Simulation summary

crystal	case	functional	mean atoms-in-molecules (AIM) charge by Bader partitioning for added H with O coordination number 1 [e]	mean H-O bond distance for added H coordinated to 1 O [Å]
0.8 HBr nm⁻² on initially bare hexagonal La2O3(0001)	1.20 nm² cell	r2SCAN+rVV10	0.57	0.966